Calculated properties

crystal	case	functional	remark	result
CH3 on (CH3)3CN-precovered Mo(110) (2.9 (CH3)3CN/nm²)	surface cell area 1.75 nm²	rev-vdW-DF2	this method missed its lab check on clean surfaces	Ead (negative = bound) -2.55 eV
trisilylamine adsorbed on hydroxylated monoclinic HfO2(-111), with 2.3 terminal OH, 2.3 bridging OH and 2.3 H2O per nm²	undissociated, 0.76 molecules/nm²	RPBE-D3//r2SCAN+rVV10	not checked against measurements	energy of adsorption, negative when adsorption is favorable -0.32 eV
Al-precovered Rh(211) slab (5.6 Al atoms/nm²) with adsorbed Rh(acac)3	1.78 nm² cell, acac: acetylacetonate	RPBE//rev-vdW-DF2	the same calculation in rev-vdW-DF2 missed its lab check on clean surfaces	Ead (negative = bound) 0.25 eV; ΔE_ads relative to the clean surface (positive = weaker adsorption) 0.23 eV
N2H4 adsorbed on Ru(10-15) precovered with 2,3-dimethylbutadiene at 1.2 molecules per nm²	1.69 nm² cell, dmbd: 2,3-dimethylbutadiene	optB88-vdW//rev-vdW-DF2	the same calculation in rev-vdW-DF2 missed its lab check on clean surfaces	Ead (negative = bound) -1.84 eV